{"formula": "Co3Pt4Ni", "sg": "I4/mmm, no. 139", "xc": "EAM (force field)", "lowest optical phonon at the zone centre (negative if imaginary) [cm⁻¹]": 80.87}
{"formula": "TaW2Mo", "sg": "Immm", "xc": "EAM (force field)", "lowest optical phonon at the zone centre (negative if imaginary) [cm⁻¹]": 119.5}
{"formula": "Y4Sc3", "sg": "I4/mmm, no. 139", "xc": "DFT (PBEsol)", "lowest optical phonon at the zone centre (negative if imaginary) [cm⁻¹]": 53.09}
{"formula": "Nb5IrRh4", "sg": "P4/mmm, no. 123", "xc": "DFT (PBEsol)", "lowest optical phonon at the zone centre (negative if imaginary) [cm⁻¹]": 51.19}
{"formula": "LaYRhCu", "sg": "F-43m, no. 216", "xc": "DFT (PBEsol)", "lowest optical phonon at the zone centre (negative if imaginary) [cm⁻¹]": 57.97}
{"formula": "NaFeO6I", "sg": "P312, no. 149", "xc": "PET-OMat-S (machine-learned potential)", "lowest optical phonon at the zone centre (negative if imaginary) [cm⁻¹]": 116.8}
{"formula": "Ta3W2Mo", "sg": "P2/m", "xc": "EAM (force field)", "lowest optical phonon at the zone centre (negative if imaginary) [cm⁻¹]": 79.32}
{"formula": "Nb4CoAs", "sg": "P4/mcc, no. 124", "xc": "DFT (PBEsol)", "lowest optical phonon at the zone centre (negative if imaginary) [cm⁻¹]": 109.6}
{"formula": "CaVB4", "sg": "P6/mmm, no. 191", "xc": "DFT (PBEsol)", "lowest optical phonon at the zone centre (negative if imaginary) [cm⁻¹]": 225.8}
{"formula": "Zr5TiZn4", "sg": "P4/mmm", "xc": "PET-OMAD-S (machine-learned potential)", "remark": "doubtful: it relaxed to a cell whose proportions differ from the given one's by over 8%", "lowest optical phonon at the zone centre (negative if imaginary) [cm⁻¹]": 53.95}
{"formula": "Ca2Pd6Si", "sg": "R-3m, no. 166", "xc": "r2SCAN meta-GGA", "lowest optical phonon at the zone centre (negative if imaginary) [cm⁻¹]": 76.35}
{"formula": "MnFe5Co2", "sg": "Cmm2", "xc": "MEAM (force field)", "lowest optical phonon at the zone centre (negative if imaginary) [cm⁻¹]": 39.99}
{"formula": "Pd8Cu2In", "sg": "C2/m, no. 12", "xc": "DFT (PBEsol)", "lowest optical phonon at the zone centre (negative if imaginary) [cm⁻¹]": 89.87}
{"formula": "ZrFeSb", "sg": "P63mc, no. 186", "xc": "PET-OMat-S (machine-learned potential)", "lowest optical phonon at the zone centre (negative if imaginary) [cm⁻¹]": 111.5}
{"formula": "In2GeSTe2", "sg": "P3m1, no. 156", "xc": "DFT (PBEsol)", "lowest optical phonon at the zone centre (negative if imaginary) [cm⁻¹]": 56.06}
{"formula": "FrOsF6", "sg": "R-3", "xc": "DFT (PBEsol)", "lowest optical phonon at the zone centre (negative if imaginary) [cm⁻¹]": 38.63}